DFT-PBEsol run on (0001) Co3Al4 surface [#166], thickness t = 6.4 Å finished: electron work function = 4.4 eV
DFT (r2SCAN) run on BaPt2AsSb [P21/m], (010) surface, 6.9 Å film (remark: doubtful: the cell's symmetry or starting geometry may have kept it from a lower structure) finished: electron work function = 3.6 eV
hybrid DFT (HSE06) run on Ta7Cr6 [R-3m], (10-11) surface, 8.4 Å film finished: electron work function = 4.0 eV
r2SCAN+SOC run on (101) Sc5Au4In surface [#123], thickness t = 13.2 Å finished: electron work function = 3.7 eV
DFT-PBEsol run on (110) HfTiNbSn surface [#99], thickness t = 4.9 Å finished: electron work function = 4.5 eV
DFT (r2SCAN) run on (10-10) Y3AuAl3Ge2 surface [#189], thickness t = 18.1 Å finished: electron work function = 2.9 eV
DFT (r2SCAN) run on TiGa2, (001) film, about 12 Å thick, with Al for the outermost Ga finished: electron work function = 4.2 eV
DFT (r2SCAN) run on (100) CaIr2In7 surface [#139], thickness t = 9.1 Å finished: electron work function = 4.1 eV
optB86b-vdW run on (11-20) Pt2SnBi surface [#187], thickness t = 6.4 Å finished: electron work function = 4.6 eV
r2SCAN+SOC run on Sc3Se2S [Immm], (001) surface, 17.1 Å film finished: electron work function = 3.1 eV
hybrid DFT (HSE06) run on (11-20) W2Al surface [#164], thickness t = 8.9 Å finished: electron work function = 5.0 eV
DFT-PBEsol run on (010) HfZr3NbN5 surface [#44], thickness t = 4.5 Å finished: electron work function = 2.9 eV
vdW-DF2 run on (110) Ti3Ru2Au surface [#123], thickness t = 8.6 Å finished: electron work function = 4.7 eV
DFT-PBEsol run on (100) Fe2Al surface [#139], thickness t = 7.2 Å finished: electron work function = 4.0 eV
vdW-DF3-opt1 run on (11-20) La3N2S surface [#164], thickness t = 9.5 Å finished: electron work function = 2.5 eV
hybrid DFT (HSE06) run on TaFe [Pm-3m], (110) surface, 10.7 Å film (remark: doubtful) finished: electron work function = 4.4 eV